hexagonal La2O3 (No. 164), Va_O–F_O pair, charge -1, spin 1, on the O site with 6 La at a mean 2.73 Å and the O site with 4 La at a mean 2.39 Å, about Cs symmetry, nucleus: La with 6 O at 2.38 to 2.85 Å, 3.68 Å from the atom with the most spin; PBEsol on HSE06 geometries (remark: hardly checked against measurements for such a metal; the orbital term is left out, and may be large; the isotropic part lacks core polarization); isotropic hyperfine constant a_iso of ¹³⁹La 29.4 MHz; lanthanum-139 axial hyperfine parameter b (with A∥ = a + 2b) 3.74 MHz